DFT results

In2GaAlSb4 in Amm2
functional: PBEsol+D3(BJ)
remark: doubtful: it includes the strain energy of another functional's geometry
mixing enthalpy with respect to Amm2 In3AlSb4 and Amm2 Ga3AlSb4: 3.979 meV/atom